Within r2SCAN, an O atom (bonded to 1 In, 1 Ga and 1 Zn; 2.99 Å from the defect) at interstitial H (charge -1; as a hydroxyl; nearest metals Zn at 2.4 Å, Zn at 2.4 Å, Ga at 2.6 Å, In at 2.9 Å and In at 3.5 Å) in a-InGaZnO₄ (low density, 5.24 g/cc) (remark: such values missed their lab check; a learned potential made the glass; it may ionize in a larger cell; metals trap two of the electrons, and in HSE06 such forms are almost never as stable as charge +1) is found to have a C_Q(¹⁷O) of 4.31 MHz and a quadrupolar asymmetry parameter ηQ of 0.47.